Calculated properties

InGa5P2As4 (Cm), neutral In-on-Ga antisite (site 2 of 5), 36-atom cell, from the pure elements by optB88-vdW -> defect formation enthalpy ΔH_f 0.35 eV
Sn2Si3 (Cm), neutral H interstitial, 30-atom cell, Si-rich by MACE-MPA-0 (machine-learned potential) -> defect formation enthalpy ΔH_f 0.64 eV
Au4In2Sb (P21/m), neutral Au vacancy (10-fold site), 28-atom cell, from the pure elements by DFT (PBEsol) -> defect formation enthalpy ΔH_f 0.61 eV
Y2Rh3Cu (R-3m), neutral Y vacancy, 24-atom cell, from the pure elements by PET-MAD-S 1.6 (machine-learned potential) -> defect formation enthalpy ΔH_f 2.58 eV
ordered In0.5Ga0.5N (Pc, no. 7), neutral point defect H(i), 32-atom supercell, referenced to the pure elements by DFT (PBEsol) -> defect formation enthalpy ΔH_f 1.25 eV
ordered Sn0.125Ge0.625Si0.25 (Pmm2, no. 25), neutral point defect V(Sn), 32-atom supercell, referenced to the pure elements by hybrid DFT (HSE06) (remark: doubtful: it includes the strain energy of another functional's geometry) -> defect formation enthalpy ΔH_f 3.26 eV
ordered W0.5Mo0.5S0.5Se1.5 (Pmm2, no. 25), neutral point defect S(Se) (site 2 of 3), 48-atom supercell, referenced to the pure elements by DFT (LDA) (remark: doubtful: it includes the strain energy of another functional's geometry) -> defect formation enthalpy ΔH_f -0.72 eV
ordered TiCl1.5Br1.5 (P-62m, no. 189), neutral point defect Cl(i), 24-atom supercell, referenced to the pure elements by PET-OMat-S+D3(BJ) (machine-learned potential) -> defect formation enthalpy ΔH_f 0.04 eV
Al2Ti (Pmmn, no. 59), neutral point defect V(Ti), 24-atom supercell, Al-rich conditions by DFT (r2SCAN) -> defect formation enthalpy ΔH_f 1.79 eV
ordered Mg0.125Zn0.875O (Cm, no. 8), neutral point defect V(Zn) (site 5 of 7), 32-atom supercell, referenced to the pure elements by hybrid DFT (HSE06) (remark: doubtful: it includes the strain energy of another functional's geometry) -> defect formation enthalpy ΔH_f 6.81 eV
Al3V2 (C2/m, no. 12), neutral point defect v(Al) (12-fold site), 30-atom supercell, V-rich conditions by hybrid DFT (HSE06) (remark: doubtful: it includes the strain energy of another functional's geometry) -> defect formation enthalpy ΔH_f 2.21 eV
V3WSeTe7 (Cm, no. 8), neutral point defect O(i), 36-atom supercell, referenced to the pure elements by r²SCAN+rVV10 -> defect formation enthalpy ΔH_f -1.56 eV
Pd2SnTe3Se3 (Cm), neutral Te vacancy (5-fold site), 27-atom cell, from the pure elements by DFT (LDA) (remark: doubtful: it includes the strain energy of another functional's geometry) -> defect formation enthalpy ΔH_f 1.00 eV
Y3PdNiCuAl3 (P3), neutral Y-on-Al antisite, 27-atom cell, from the pure elements by DFT (r2SCAN) -> defect formation enthalpy ΔH_f 1.47 eV
Al2CuPt2Ru (P-4m2, no. 115), neutral point defect V(Al) (site 2 of 2), 24-atom supercell, referenced to the pure elements by DFT (PBEsol) -> defect formation enthalpy ΔH_f 3.51 eV
Hf3P (Cmcm, no. 63), neutral point defect H(i), 24-atom supercell, Hf-rich conditions by hybrid DFT (HSE06) (remark: doubtful: it includes the strain energy of another functional's geometry) -> defect formation enthalpy ΔH_f -0.50 eV
Al3Pt4ScLa2 (P-4m2, no. 115), neutral point defect Sc(Pt) (site 1 of 3), 30-atom supercell, referenced to the pure elements by DFT (PBEsol) -> defect formation enthalpy ΔH_f 1.92 eV
Pt9ZrMg2 (P4/mmm, no. 123), neutral point defect Mg(Pt) (site 1 of 4), 24-atom supercell, referenced to the pure elements by OFR2 (remark: doubtful: it includes the strain energy of another functional's geometry) -> defect formation enthalpy ΔH_f 0.45 eV
ordered Ga0.2Al0.8P0.4Sb0.6 (Imm2, no. 44), neutral point defect V(Sb) (next to 4 Al), 30-atom supercell, referenced to the pure elements by r²SCAN+D4 -> defect formation enthalpy ΔH_f 3.64 eV
InAgNi4 (F-43m, no. 216), neutral point defect V(In), 24-atom supercell, referenced to the pure elements by DFT (PBEsol) (remark: not the ground state; doubtful) -> defect formation enthalpy ΔH_f 2.74 eV
La2BiTe (I41/amd), neutral Bi-on-Te antisite, 32-atom cell, from the pure elements by DFT (PBEsol) -> defect formation enthalpy ΔH_f 1.07 eV
Sn3AgHf5 (P6_3/mcm, no. 193), neutral point defect V(Sn), 36-atom supercell, referenced to the pure elements by SevenNet-l3i5 (machine-learned potential) -> defect formation enthalpy ΔH_f 2.17 eV
SnTe2 (P-3m1, no. 164), neutral point defect V(Te), 27-atom supercell, Te-rich conditions by MS0 (remark: doubtful: it includes the strain energy of another functional's geometry) -> defect formation enthalpy ΔH_f 0.26 eV
Sn4GeS4Se6 (P3m1), neutral S vacancy (site 1 of 4), 45-atom cell, from the pure elements by BLYP+D3(BJ) (remark: doubtful: it includes the strain energy of another functional's geometry) -> defect formation enthalpy ΔH_f 0.55 eV
La2Au3Zn6 (P31m), neutral Au vacancy, 33-atom cell, from the pure elements by DFT (r2SCAN) -> defect formation enthalpy ΔH_f 1.56 eV
ordered In0.8Al0.2As0.8Sb0.2 (I-4m2, no. 119), neutral point defect In(As) (next to 4 In), 30-atom supercell, referenced to the pure elements by SevenNet-0 (machine-learned potential) -> defect formation enthalpy ΔH_f 1.23 eV
Co2YLa (Amm2, no. 38), neutral point defect Y(La), 28-atom supercell, referenced to the pure elements by DFT (r2SCAN) -> defect formation enthalpy ΔH_f -0.35 eV
ZnCuLa4 (P4/mmm, no. 123), neutral point defect La(Zn), 24-atom supercell, referenced to the pure elements by r²SCAN+SOC (remark: doubtful: it includes the strain energy of another functional's geometry) -> defect formation enthalpy ΔH_f 1.35 eV
Ni5Ti5Ge6 (Pm, no. 6), neutral point defect Ti(Ni) (site 4 of 4), 32-atom supercell, referenced to the pure elements by BEEF-vdW (remark: doubtful: it includes the strain energy of another functional's geometry) -> defect formation enthalpy ΔH_f -0.33 eV
CuAuSi2 (P2/m, no. 10), neutral point defect Si(Au), 32-atom supercell, referenced to the pure elements by DFT (PBEsol) -> defect formation enthalpy ΔH_f 1.47 eV
PdScLa2O6 (C2/m, no. 12), neutral point defect H(i), 30-atom supercell, referenced to the pure elements by DFT (PBEsol) -> defect formation enthalpy ΔH_f -0.44 eV
GeSi8C (Cm, no. 8), neutral point defect Si(Ge), 60-atom supercell, referenced to the pure elements by hybrid DFT (HSE06) (remark: doubtful: it includes the strain energy of another functional's geometry) -> defect formation enthalpy ΔH_f -0.08 eV